r2SCAN, from the optical spectrum run on Zn2Y2Li (P4/mbm, tetragonal) finished: plasma frequency ωp of the free electrons = 3.33 eV